1. rutile TiO2 supercell (8 formula units) containing 1 oxygen vacancy and 1 Ca substituting for Ti, stress-free Cm structure, most stable atomic arrangement found, ideal rutile cell setting (a ≤ b): r2SCAN+rVV10 (remark: not checked against measurements) lattice constant a 4.745 Å, lattice constant b 4.745 Å, lattice constant c 3.028 Å, volume per formula unit 33.91 Å³, largest deviation of a cell angle from 90° 5.7 degrees
2. Hf_Ta substitutional defect in amorphous TaN, mean of the per-site values: PBEsol on r2SCAN geometries (remark: not checked against measurements; a learned potential made the glass) substitution energy (against bulk Hf and bulk Ta) -0.88 eV
3. reaction Sc(CH3C(CH2)CH3)Cp2* → ScCp2* + CH3C(CH2)CH3* on Al/Sc-terminated Al3Sc(111): r2SCAN+rVV10//rev-vdW-DF2 (remark: the same calculation in rev-vdW-DF2 missed its lab check; the path may rise further; only an estimate, as no saddle converged) activation barrier from the adsorbed reactant 0.04 eV
4. 3C-carborundum, carbon divacancy (Va_C–Va_C), 3C polytype, charge +1, spin 1/2, about Cs symmetry, nucleus: Si with 4 C at 1.88 to 1.90 Å, 3.06 Å from the atom with the most spin, mean of 2 alike: DD-PBE0 on HSE06 geometries net spin on the atom (in its Voronoi cell) 0.008 electrons
5. H-passivated Si(111) surface with one H per top-layer Si, ordered monolayer of the alkene C14H28 (Si-H* + R-CH=CH2 → Si-CH2CH2R*, R = dodecyl), 3.91 molecules per square nanometre, with 2 in the computational cell: BEEF-vdW on rev-vdW-DF2 geometries (remark: this kind of calculation missed its lab check; such changes were mostly too negative) change in work function on coating (the step in the vacuum level, with no band bending) -0.75 eV
6. H2O + SiH2(SiH3)2 → SiH2(OH)(SiH3) + SiH4 (in water), 1 M in pure H2O, no dissociation, no explicit solvent waters: ωB97M-V/SMD//B3LYP-D4 (remark: checked against only a few measurements) Gibbs energy of reaction at 25 °C -72.9 kJ/mol, electronic energy of reaction -57.0 kJ/mol
7. 2×1-reconstructed clean Si(001), reaction SnH4(g) → SnH3* + H* (dissociative adsorption; SnH3 goes to the Ge atom and H to the Si atom) at neighbouring atoms of two dimers in one row (bare Si and bare Ge), 2.36 nm² supercell: RPBE//r2SCAN+rVV10 (remark: not checked against measurements) adsorption energy before reaction (negative if bound) -0.10 eV, reaction energy (from the separated reactants to the product) -1.30 eV
8. gas-phase oxidative addition Ru(cymene) + H2O → RuH(cymene)(OH), cymene: p-cymene: ωB97X-D3(BJ) Hirshfeld charge on the Ru in the product 0.34 e